Computed values

A neutral vacancy on the tin sublattice (next to 3 Au and 3 Cu) in AuCuIn2Sn4 (P3m1, no. 156) (32-atom supercell, referenced to the pure elements) was studied in DFT-PBEsol (remark: doubtful), where its formation energy equals 1.44 eV.

A neutral vacancy on the oxygen sublattice in Ba2Mg2Sb2O (P63/mmc, no. 194) (42-atom supercell, referenced to the pure elements) was studied in SCAN (remark: doubtful: it includes the strain energy of another functional's geometry), where its formation energy equals 5.93 eV.